First-principles data

Compound  Space group  Method  D_calc [g/cm3]  Signed distance to the hull of all other phases (positive above) [meV atom⁻¹]  Cohesive energy (E_coh) [eV atom⁻¹]  Electronic DOS g(EF) [per eV per atom]
La2 Mg1 Sn2  P4/mbm, No. 127  r2SCAN  5.90  -3  4.02  0.43